At the RPBE level, Zn solute at the CSL-matched Mo(110)‖Ru(0001) interface (one solute per 1.05 nm² of interface, lattice-matched at 15:16 surface cells with a 24.7° twist, mismatch strain of 3% and 0.9% taken up by Ru) (remark: the same calculation in r2SCAN missed its lab check; an idealized interface, with no sites tried inside the Ru) shows a Rice-Wang change in the work of separation per solute atom (negative if embrittling) (solute on the Mo fracture surface) of -0.59 eV. At the r²SCAN level, Bi at the Σ9 (114)[1-10] symmetric tilt grain boundary in bcc Mo (one solute atom per 0.84 nm²) (remark: only its sign was checked against measurements) shows a Rice-Wang change in the work of separation per solute atom (negative if embrittling) (solute at its most stable site on either fracture surface) of -2.95 eV and a change in the work of separation per area (solute at its most stable site on either fracture surface) of -0.56 J/m².